Computed values

According to DFT (r2SCAN), an O atom (bonded to 2 Ga and 2 Zn; to 1 Ga and 3 Zn without the defect; 2.36 Å from the defect) at interstitial H (charge -1; as H on metal; nearest metals Ga at 1.7 Å, Zn at 1.7 Å, Zn at 2.8 Å, Ga at 3.1 Å and Zn at 3.2 Å) in InGaZnO4 in the amorphous state (remark: such values missed their lab check; a learned potential made the glass; usually not the lowest form at this charge) has a ¹⁷O NMR quadrupolar coupling parameter C_Q of -1.99 MHz and a quadrupolar asymmetry of 0.32. At the rev-vdW-DF2 level, the band of the umbrella of SiH3 bonded to Si (one mode per cell) at the reacting site after the step SiH2(g) + H* → SiH3* (at a surface Si atom at a step's edge; with very narrow terraces) on hydrogen-covered (000-1) face of 4H-SiC with bilayer-height steps (2.6 nm² cell) (remark: the product may have lower forms) shows a harmonic normal-mode frequency of 860 1/cm. According to RPBE//rev-vdW-DF2, the elementary step MoI2* + * → MoI* + I* on Mo(111) has an Ea from the adsorbed reactant of 0.40 eV. At the r2SCAN+rVV10 level, one N2 molecule in amorphous SiO2 of low density (at one cell's lowest site, centred 3.19 Å from the nearest atom of the undisturbed glass, closest contact N to O 3.18 Å, at rest) (remark: the glass is a bond-switching model) shows a net AIM charge on the molecule of -0.01 e, a guest molecule bond length of 1.113 Å, a maximum displacement magnitude among the glass matrix atoms of 0.10 Å and a glass-network distortion energy ΔE_dist of 0.00 eV. At the HISS level, a vacancy on the Ga sublattice in GaN (net spin 2 μB at charge -1 and 1 μB at charge -2) (remark: such values missed their lab check) shows a vertical emission energy for radiative capture of an electron by the defect in charge state -1 of 1.06 eV, a vertical photoionization energy for electron emission from charge state -2 of 2.49 eV, a photon energy of vertical emission on hole capture at charge -2, if radiative of 1.57 eV and a vertical optical ionization energy, hole to the valence band, initial charge state -1 of 2.99 eV. According to B2GP-PLYP-D3(BJ)//ωB97X-D3(BJ), the gas-phase bond fission of C6F12O yielding CF3CFC(O)CF(CF3)2 + F (parent molecule: perfluoro(2-methyl-3-pentanone)) (remark: not checked against measurements) has a bond dissociation energy D_0 of 4.50 eV. According to r2SCAN+rVV10, HfCl4 adsorbed on a full inhibitor layer of butanethiol (bound by BuSH + OH* → C4H9S* + H2O; 5.6 per nm²), less one molecule per cell, on Cu2O(100) with 5.6×10¹⁴ cm⁻² bridging OH (copper native oxide model) (1.43 nm² cell) has a shortest chlorine–hydrogen distance, from the molecule to an inhibitor of 2.87 Å, a z(Hf, precursor) − z(top heavy atom, undisturbed layer) of 2.2 Å and a net Bader charge of the adsorbed molecule of 0.01 e. At the ωB97M-V//ωB97X-D3(BJ) level, gaseous CF2Cl2 (name: dichlorodifluoromethane) shows a Cl 3p-derived portion of the orbital hosting the additional electron in the greatly stretched negative ion of 46 %, a C 2p-derived portion of the orbital hosting the additional electron in the greatly stretched negative ion of 22 %, a C 2s-derived portion of the orbital hosting the additional electron in the greatly stretched negative ion of 18 %, a F 2p-derived portion of the orbital hosting the additional electron in the greatly stretched negative ion of 8 %, a share of the extra electron's orbital in the much stretched anion that lies outside the free atoms' occupied shells of 5 % and a root-mean-square radius of the extra electron's orbital in the much stretched anion of 1.9 Å. At the r2SCAN+rVV10 level, the reaction PH3(g) → PH2* + H* (dissociative adsorption) at the two atoms of one dimer (bare Si and bare Si) on clean Si0.5Ge0.5(001)-2×1 (2.46 nm² cell) (remark: this method missed its lab check on barriers; one random arrangement of the alloy) shows an activation energy from the adsorbed state of 0.84 eV, a transition state energy with respect to the isolated reactants of -0.53 eV and a barrier for the reverse reaction of 1.79 eV. According to r2SCAN-D4//PBE0-D3(BJ), the gas-phase reaction TiCl3(NHMe) → TiHCl3 + HN=CH2 (remark: not checked against measurements) has a reaction enthalpy at 298 K of 252.5 kJ mol⁻¹. According to r2SCAN + T-matrix and Boltzmann transport, the gallium monovacancy (V_Ga) in β-Ga2O3 (tetrahedral Ga site, charge -3, no free-carrier scattering, 1e20 defects/cm³, averaged over directions) (remark: this method missed its lab check on dopants that give free carriers; the defect's scattering is probably a little low; the change in the bonds probably reaches beyond the atoms calculated; a lower structure may have been missed; this charge state may not be the stable one) has a lattice thermal conductivity (LTC) at T = 200 K of 19.6 W/m-K, a lattice thermal conductivity (LTC) at T = 400 K of 10.5 W/m-K and a lattice thermal conductivity (LTC) at T = 600 K of 7.32 W/m-K. At the DFT (r2SCAN) level, substitutional Sn on the Hf site complexed with substitutional C on the O site in monoclinic HfO2 (P2_1/c) (charge +4, at a 3-fold site of O, C1 symmetry, atom: the defect's C, with 3 O and 1 Hf as neighbours) shows a highest single-atom vibrational wavenumber with all other atoms frozen of 1315 1/cm, an Einstein-oscillator wavenumber ν̃_E for one atom vibrating along its second-stiffest axis in an otherwise rigid lattice of 1171 1/cm and a lowest vibrational wavenumber from the single-atom partial Hessian (all other atoms frozen) of 688 1/cm. At the DFT (r2SCAN) level, Cu substituting for Ni at the Σ3 (112)[1-10] symmetric tilt grain boundary in NiAl with the CsCl structure (substituting on the most open Ni site, one solute atom per 0.80 nm²) (remark: not checked against measurements) shows a ΔE_seg from a substitutional site in bulk NiAl (negative = attractive) of 0.02 eV. According to RPBE ΔSCF on r2SCAN+rVV10 geometries, a Cl atom (bonded to 3 Ru of the surface; one of 2 alike) of reacted InCl3 (split into ClIn (on Ru) and 2 × Cl (on Ru)) on pristine Ru(0001) (coverage 0.99 per nm²) (remark: its lab check passed, but had no case like this; other products may be lower) has a Cl 2p3/2 core-electron binding energy (CEBE) from EF on a scale anchored to one measured line of 198.92 eV. According to DFT (r2SCAN), the Al-O pair (Al on Cu's site and interstitial O) in Cu (Fm-3m) (108-site supercell, 1.77 Å apart, sharing no host neighbours, O beside 5 Cu) has a shortest oxygen-copper distance of 2.00 Å. At the hybrid DFT (HSE06) level, N on O's site in amorphous In-Ga oxide (In:Ga = 2:1) (at an O site originally bonded to Ga at 1.83 Å, In at 2.11 Å, In at 2.19 Å) (remark: a learned potential made the glass; not checked against measurements, and a related check on crystals missed; the RPA puts such levels lower in energy; one site in one model) shows an Ec − ε(+1/−1) of 0.63 eV. At the r2SCAN+rVV10 level, a vacancy of P in free-standing monolayer phosphorene (remark: not checked against measurements) shows a formation energy when neutral (from black P) of 1.72 eV and a formation energy when neutral (with P from the monolayer itself) of 1.81 eV. At the a collision-limit estimate on ωB97M-V//PBE0-D3(BJ) level, the gas-phase reaction MoF2(OH)3 → MoF(OH)3 + F (remark: not checked against measurements) shows a log10 of an upper bound on the high-pressure rate constant in s⁻¹ at 200 °C of -29.6, a log10 of an upper bound on the high-pressure rate constant in s⁻¹ at 300 °C of -21.5 and a log10 of an upper bound on the high-pressure rate constant in s⁻¹ at 400 °C of -15.7. At the r2SCAN-D4/SMD//B3LYP-D4 level, the aqueous cleavage of the Si-H bond of SiH-H on an edge of a ten-atom cage cut from silicon and capped with H, as on a (100) face (a cluster model of silicon) by water (3 further explicit waters, in pure water, direct path with no adduct) (remark: this method missed its lab check) shows a Δ‡G at 25 °C (greatest increase from the reactants or any preceding local minimum) of 110.3 kJ mol⁻¹ and a lg(k/s⁻¹) per bond from Eyring theory in pure H2O at 25 °C of -6.5. According to TASK, an O3≡Si• dangling bond near the SiO2/Si(110) interface (4.3 Å into the amorphous SiO2 from interface 2) (remark: one site in one model; the same calculation in HSE06 missed its lab check) has a disproportionation energy U_eff for 2 D^q → D^(q+1) + D^(q−1), q = 0 of 2.08 eV. At the PBE0-D3(BJ) on r2SCAN+rVV10 geometries level, one NH3 molecule in porous methylated silica glass (SiCOH) containing two CH3 groups per three Si (modeled by Si27C18O45H54) (at one cell's lowest site, centred 2.67 Å from the nearest atom of the undisturbed glass, closest contact H to H 2.64 Å) (remark: not checked against measurements; the glass is a bond-switching model) shows an E_sol (vs. free gas, < 0 if bound) of -0.33 eV. At the ωB97M-V/SMD//B3LYP-D4 level, the aqueous cleavage of the Sn-O bond of Sn(CH3)(OH)2-OSn(OH)2CH3 (a cluster model of a tin-oxo resist) by acetic acid (3 further explicit waters, etchant at 1 mol/L, a path on which the metal first binds the new group) (remark: this method missed its lab check; rough, as its top isn't a saddle; the metal has fewer neighbors than in many solids, so may react far more easily than its film; the metal may hold too few waters; ωB97M-V's barriers on metals are below measured ones; forms with a further bridge, which can be much lower, were left out) shows a Δ‡G at 25 °C (greatest increase from the reactants or any preceding local minimum) of 21.9 kJ mol⁻¹ and a log10(k_Eyring/s⁻¹) per bond at 25 °C with 1 mol/L etchant of 9.0. At the r2SCAN ΔSCF on HSE06 geometries level, a C atom (bonded to 4 Si at 1.85 to 1.90 Å; 3.2 Å from the defect's centre; 1.4 Å into the 4H-SiC from the interface at the Si face (0001) of 4H-SiC) at Si on C's site (charge 0; 1.1 Å into the 4H-SiC from the interface at the Si face (0001) of 4H-SiC) in a stack of SiO2 on the polar faces of 4H-SiC (remark: atoms' shifts narrowly missed their lab check; one small model of the interface) shows a defect-induced shift in the C 1s binding energy of the same atom of -0.09 eV. According to hybrid DFT (HSE06), a Zn substitutional complexed with a Ge substitutional in Si (charge -1, spin 1/2, about Cs symmetry, nucleus: Si with 4 Si at 2.36 Å, 5.91 Å from the atom with the most spin, mean of 2 alike) (remark: sensitive to the k-mesh; the isotropic part lacks core polarization) has an isotropic ²⁹Si hyperfine parameter A_iso of -6.88 MHz and an A_dip(²⁹Si) (A∥ = A_iso + 2A_dip) of -1.89 MHz.